1. O-precovered Ir(211) (3.7 O per nm²) with adsorbed CCHCHCC, 1.09 nm² cell: rev-vdW-DF2 (remark: this method missed its lab check on clean surfaces) E_form using CH4 gas and H2 gas as references 6.06 eV, change in E_ads with respect to the pristine surface (positive = less strongly bound) 1.03 eV
2. cyclo[C(CH3)CH2CH2CH2CH2] adsorbed on Hf/N-terminated HfN(100): optB88-vdW//rev-vdW-DF2 (remark: the same calculation in rev-vdW-DF2 missed its lab check) E_form using CH4 gas and H2 gas as references 3.45 eV
3. interstitial H near the interface of HfO2 on In-terminated InAs(001), 1.8 Å into the InAs from interface 1, the upper cation-terminated (001) face of InAs against HfO2, bonded to 1 O at charge +1, bonded to 1 In at charge -1, Fermi level at the VBM of InAs, against H2 molecules: HSE06 hybrid DFT (remark: one site in one model; its depth differs with its charge; not checked against measurements) E^f (q = +1) -0.88 eV
4. SiHI2 adsorbate on the CoSi(100) slab with mixed Co–Si termination and a pre-existing adlayer of 4.3 PF3 units per nm², 1.17 nm² cell: optB88-vdW//rev-vdW-DF2 (remark: the same calculation in rev-vdW-DF2 missed its lab check on clean surfaces) E_form (ref. HI(g), SiH4(g), H2(g)) -2.18 eV, change in E_ads with respect to the pristine surface (positive = less strongly bound) 1.48 eV
5. oxygen interstitial in a-InGaZnO4, at a site where it rests at charge 0 as a peroxide ion, with O bonded to Ga at 1.87 Å, Zn at 2.24 Å, and O bonded to Zn at 2.02 Å, Zn at 2.17 Å, In at 2.31 Å, Fermi level at the conduction band minimum, against ½O2: HISS (remark: a learned potential made the glass; not checked against measurements, and a related check on crystals missed; one site in one model) defect formation energy E^f[X^q] for q = -2 -1.79 eV
6. vacancy on the Ga site near the interface of SiO2 on both polar surfaces of GaN, 0.6 Å into the GaN from interface 1, the Ga face, (0001), of GaN against SiO2, at a site bonded to 3 N + 1 O, Fermi level at the VBM of GaN, against α-Ga: HSE06 hybrid DFT (remark: one site in one model; includes a wider rearrangement of the stack; not converged with the cell's size; a hybrid's energy for a metal is a doubtful reference; not checked against measurements) E^f (q = +3) 0.85 eV
7. cyclo[CH2CH2CH2CH2CH] adsorbed on Rh(100): rev-vdW-DF2 (remark: this method missed its lab check; some starts fell apart, so it may be short-lived) E_form using CH4 gas and H2 gas as references 3.21 eV
8. O-site N near the a-HfO2/a-InGa3Zn2O8 interface, 0.1 Å into the amorphous InGa3Zn2O8 from interface 1, at a site bonded to 2 Hf + 1 In, Fermi level at the VBM of amorphous InGa3Zn2O8, against N2 molecules and O2 molecules: HSE06 hybrid DFT (remark: one site in one model; includes a wider rearrangement of the stack; not converged with the cell's size; its depth differs with its charge; not checked against measurements) E^f (q = +1) 1.76 eV
9. SiH3SiHSiH3 adsorbed on Ru/Si-terminated CsCl-type RuSi(110) precovered with 6.2 CO per nm², 0.97 nm² cell: r²SCAN+rVV10//rev-vdW-DF2 (remark: the same calculation in rev-vdW-DF2 missed its lab check on clean surfaces; an adsorbed state may be short-lived) E_form using SiH4 gas and H2 gas as references -1.15 eV
10. Al(CH3) adsorbed on Al/Cu-terminated θ-CuAl2 (101) slab: r²SCAN+rVV10//rev-vdW-DF2 (remark: the same calculation in rev-vdW-DF2 missed its lab check) energy of formation from Al(s), CH4(g) and H2(g) 0.13 eV
11. NH2NH adsorbed on Mo(110) precovered with 1.1 PhMe per nm², 1.75 nm² cell: optB88-vdW//rev-vdW-DF2 (remark: the same calculation in rev-vdW-DF2 missed its lab check on clean surfaces) E_form using NH3 gas and H2 gas as references -0.27 eV
12. O-vacancy defect in an a-In-Sn-O film composition of In:Sn = 1:1 (atomic), mean over sites, Fermi level at the conduction band minimum, against ½O2: DD-PBE0 (remark: a learned potential made the glass; not checked against measurements; some of its traps are shallow in r2SCAN, and may ionise in a larger cell) defect formation energy E^f[X^q] for q = 0 3.01 eV
13. Co(CO)2 adsorbate on the CoAl(110) slab with mixed Al–Co termination and a pre-existing adlayer of 6.6 Al(CH3) units per nm², 0.91 nm² cell: optB88-vdW//rev-vdW-DF2 (remark: the same calculation in rev-vdW-DF2 missed its lab check on clean surfaces; the layer rearranges into a higher form than its reference, and a lower one may exist; an adsorbed state may be short-lived) reaction energy to form it from solid cobalt and gaseous CH4, H2O and H2 2.37 eV
14. an O vacancy near the interface of GeO2 on Ge(001), 4.1 Å into the amorphous GeO2 from interface 1, at a site bonded to 2 Ge, Fermi level at the VBM of Ge, against O2 molecules: HISS (remark: one site in one model; not checked against measurements) E^f (q = 0) 3.49 eV
15. O_i in a-In-Ga-O (In:Ga = 1:1), at a site where it rests at charge 0 as a peroxide ion, with O bonded to Ga at 1.89 Å, In at 2.21 Å, and O bonded to In at 2.15 Å, Ga at 2.27 Å, In at 2.37 Å, Fermi level at the conduction band minimum, against ½O2: DD-PBE0 (remark: a learned potential made the glass; not checked against measurements, and a related check on crystals missed; one site in one model) defect formation energy E^f[X^q] for q = -2 -1.82 eV
16. molecular O2 at an interstitial site in a-Ga-Zn-O (Ga:Zn atomic ratio 1:2), mean over sites beside voids, Fermi level at the conduction band minimum, against O2 gas: DD-PBE0 (remark: a learned potential made the glass; not checked against measurements, and a related check on crystals missed; without dispersion) defect formation energy E^f[X^q] for q = 0 0.50 eV, defect formation energy E^f[X^q] for q = -1 -0.74 eV, defect formation energy E^f[X^q] for q = -2 -1.92 eV
17. MoBr(ads) on hex. MoSi2(10-11) (Si-term.): r²SCAN+rVV10//rev-vdW-DF2 (remark: the same calculation in rev-vdW-DF2 missed its lab check) energy of formation from Mo(s), HBr(g) and H2(g) -1.33 eV
18. interstitial hydrogen close to the interface of o-Hf0.5Zr0.5O2(100) with amorphous Al2O3, 1.4 Å into the amorphous Al2O3 from interface 1, bonded to 1 O at charge +1, bonded to 1 Hf + 1 Zr at charge -1, Fermi level at the VBM of orthorhombic Hf0.5Zr0.5O2, against H2 molecules: HISS (remark: one site in one model; the H stays a proton, with its electrons on the stack's own atoms; not checked against measurements) E^f (q = 0) 1.64 eV
19. Cu(C2H5) adsorbed on Al/Cu-terminated η2-CuAl(001) (axes b < c < a): optB88-vdW//rev-vdW-DF2 (remark: the same calculation in rev-vdW-DF2 missed its lab check) energy of formation from Cu(s), CH4(g) and H2(g) 1.08 eV
20. Al-site Ga near the a-Al2O3/a-In3GaZn2O8 interface, 4.4 Å into the amorphous Al2O3 from interface 2, at a site bonded to 5 O, Fermi level at the VBM of amorphous In3GaZn2O8, against α-Ga and fcc Al: HSE06 hybrid DFT (remark: one site in one model; a hybrid's energy for a metal is a doubtful reference; not checked against measurements) E^f (q = 0) 2.96 eV
21. Al(N(CH3)2)(Me-amd) adsorbed on Al-terminated Ni2Al3(10-11), Me-amd: N,N'-dimethylacetamidinate: optB88-vdW//rev-vdW-DF2 (remark: the same calculation in rev-vdW-DF2 missed its lab check) reaction energy to form it from solid aluminum and gaseous CH4, NH3 and H2 2.38 eV
22. missing Si atom near the Al2O3/4H-SiC(0001) interface, 0.8 Å into the 4H-SiC from interface 1, the Si face, (0001), of 4H-SiC against Al2O3, at a site bonded to 3 C + 1 O, Fermi level at the VBM of 4H-SiC, against Si: HISS (remark: one site in one model; the defect moves or rebonds away from this site; not checked against measurements) E^f (q = +2) 3.87 eV, E^f (q = +1) 6.09 eV
23. AlH(CH3) adsorbed on Al/Sc-terminated Al3Sc(111) precovered with 10.3 Sc per nm², 1.16 nm² cell: rev-vdW-DF2 (remark: this method missed its lab check on clean surfaces; an adsorbed state may be short-lived) E_f relative to Al(s) and CH4(g) -0.72 eV
24. Ru(CH3C(O)CHC(CH2)O)/RuAl(110) (Al/Ru termination): RPBE//rev-vdW-DF2 (remark: the same calculation in rev-vdW-DF2 missed its lab check) reaction energy to form it from solid ruthenium and gaseous CH4, H2O and H2 7.49 eV